Calculated properties

compound  symmetry  case  functional  remark  formation energy [eV]
Ti4C2AsP  P-6m2  neutral Ti interstitial, 32-atom cell, from the pure elements  DFT-HSE06  doubtful: it includes the strain energy of another functional's geometry  3.2
Ba₆GaSb₂  P31m  neutral antisite gallium on the antimony sublattice (GaSb), 27-atom supercell, elemental reference states  DFT-r2SCAN  -  1.9
V₉W₄  R3̄m  neutral vacancy on the tungsten sublattice (v_W) (16-fold site), vanadium-rich, 52 atoms/cell  r²SCAN+SOC  doubtful: it includes the strain energy of another functional's geometry  5.8
SnZrNb2S8  P3m1  neutral S-on-Sn antisite, 48-atom cell, from the pure elements  DFT (LDA)  doubtful: it includes the strain energy of another functional's geometry  1.9
HfWO₅  Pm  neutral vacancy on the oxygen sublattice (VO) (site 5 of 10), 28-atom supercell, elemental reference states  DFT-HSE06  doubtful: it includes the strain energy of another functional's geometry  3.9
BiSb₃SeTe₅  -  neutral antisite bismuth on the tellurium sublattice (BiTe) (site 3 of 5) in a sheet, 20-atom supercell, elemental reference states  DFT (LDA)  doubtful: it includes the strain energy of another functional's geometry  1.2
Y₄Al₂O₉  P2₁/c  neutral vacancy on the aluminum sublattice (VAl) (site 2 of 2), 60-atom supercell, elemental reference states  DFT-r2SCAN  -  12.5
Ga6AlAs4Sb3  P1  neutral As-on-Sb antisite (site 3 of 3), 28-atom cell, from the pure elements  DFT (LDA)  doubtful: it includes the strain energy of another functional's geometry  -0.3
ordered NbAs₀.₂₅P₀.₇₅  Pm  neutral vacancy on the phosphorus sublattice (VP) (site 1 of 6), 32-atom supercell, elemental reference states  vdW-DF2  doubtful: it includes the strain energy of another functional's geometry  3.2
Ga₄BAs₅  R3m  neutral vacancy on the gallium sublattice (VGa) (site 1 of 4), 40-atom supercell, elemental reference states  SG4  doubtful: it includes the strain energy of another functional's geometry  2.5
MgCu₅Ga₂  P4/mmm  neutral oxygen interstitial (Oᵢ), 32-atom supercell, elemental reference states  DFT (LDA)  doubtful: it includes the strain energy of another functional's geometry  -2.4
Hf₄MoC₅  R3̄m  neutral vacancy on the carbon sublattice (VC) (site 2 of 3), 30-atom supercell, elemental reference states  DFT-HSE06  doubtful: it includes the strain energy of another functional's geometry  1.5
TiCrCo₂  P4/mmm  neutral antisite cobalt on the titanium sublattice (CoTi), 32-atom supercell, elemental reference states  DFT-PBEsol  -  1.6
Au8Ag3Ga2  Cmmm  neutral Au-on-Ag antisite (10-fold site), 26-atom cell, from the pure elements  DFT-HSE06  doubtful: it includes the strain energy of another functional's geometry  0.1
GeSi7  P-4m2  neutral Ge vacancy, 64-atom cell, Ge-rich  DFT-HSE06  doubtful: it includes the strain energy of another functional's geometry  4.2
YTaCo₄B₄  P4/mmm  neutral vacancy on the tantalum sublattice (VTa), 40-atom supercell, elemental reference states  OFR2  doubtful: it includes the strain energy of another functional's geometry  3.7